r2SCAN ΔSCF on r2SCAN+rVV10 geometries gives an O atom (in C2CoNO3; bonded to N) of the adsorbed product of the step Co(CO)3(NO) → Co(CO)2(NO)* + CO on (-111)-oriented monoclinic HfO2 after surface hydroxylation (2.3 × 10¹⁴ terminal and 2.3 × 10¹⁴ bridging OH groups/cm²) (coverage 0.76 × 10¹⁴ cm⁻²) (remark: its lab check passed, but had no case like this; the product may have lower forms; less sure, as electrons probably drifted into a level that the hole pulls down) a core-level O 1s binding energy (from the vacuum level of the adsorbate-free surface, calibrated to one measured line) of 538.30 eV, a core-level O 1s binding-energy shift (relative to the substrate's own line) of 3.10 eV and a final-state (screening) part of the O 1s shift (relative to the substrate's own line) of 0.00 eV.